Simulation summary

When a Ga atom (with a share of the trapped electrons; neighbours O at 1.88, 1.99, 2.09 and 2.11 Å; nearest metal Zn at 2.41 Å; 4.67 Å from the defect) at interstitial H (charge -1; as a hydroxyl; nearest metals Zn at 2.5 Å, Zn at 2.6 Å, In at 2.6 Å, In at 2.8 Å and Ga at 2.9 Å) in non-crystalline InGaZnO4 is calculated with r²SCAN (remark: such values missed their lab check; a learned potential made the glass; metals trap two of the electrons, and in HSE06 such forms are almost never as stable as charge +1; includes a lasting rearrangement of the glass), the ⁷¹Ga quadrupolar coupling constant C_Q is -23.8 MHz and the ηQ is 0.20.

When a Ga atom (neighbours O at 1.82, 1.90, 1.99, 2.00 and 2.01 Å; nearest metal Ga at 2.89 Å; 2.43 Å from the defect) at interstitial H (charge +1; as a hydroxyl; nearest metals Ga at 2.4 Å, Ga at 2.5 Å, Ga at 2.6 Å, Ga at 2.6 Å and Ga at 2.7 Å) in non-crystalline Ga2O3 is calculated with HSE06 on r2SCAN geometries (remark: such values missed their lab check; a learned potential made the glass), the ⁷¹Ga quadrupolar coupling constant C_Q is -13.9 MHz and the ηQ is 0.42.